We ran DFT-PBE on Fe3GaGeMo3 (space group Pm) (on the lattice of Mo3Fe3SnGe) and found that its theoretical bandgap energy is 0.00 eV.